Simulation summary

| compound | space group | system | theory | result |
|---|---|---|---|---|
| sodium thallium tantalum selenide (NaTl₂TaSe₄) | I4̄2m | - | GAM | C13 9.44 GPa; C33 30.21 GPa; C44 3.04 GPa; Poisson's ratio (Hill) 0.360; longitudinal wave speed cL in a polycrystal 2.042 km/s; transverse wave speed cT in a polycrystalline solid 0.953 km/s |
| PbMn₄Se₂Te₃ | I4̄m2 | in the unit cell of PbCd₄Se₂Te₃ | AM05 | magnetic moment per atom 2.00 μB/atom |
| LiMgAg2Au3 | C2 | - | DFT-HSE06 | average DOS within approximately ±0.2 eV of the Fermi level 0.204 states/eV per atom |
| strontium titanium iron oxide (Sr₃TiFe₂O₉) | P4/mmm | -0.8% strain applied along the [110] axis | DFT-r2SCAN | magnetic moment per atom 0.53 μB/atom |